Task: estimate the GGA-PBE result for the (100) surface of TiPtSi2 in Pmn21 (4.0 Å film).
Answer: E_vac − EF 4.62 eV

Q: What does r²SCAN give for a (110)-oriented slab of Ba1 Mg2 N2 (approximately 11 Å thick, indexed in the unit cell of the ordered structure) (remark: doubtful)?
A: The E_vac − EF is 2.36 eV.